LDA gives a neutral Se vacancy (site 1 of 3) in La8P3Se5 in R-3m (32-atom cell) a N(E) within ~0.4 eV of EF of 0.448 states/eV per atom.
HISS predicts that a substitutional P impurity at the Te site (P(Te)) (site 1 of 2) in Hf₂Se₃Te in No. 156 (1 of 8 replaced) has a N(E) within ~0.4 eV of EF of 0.074 states/eV per atom.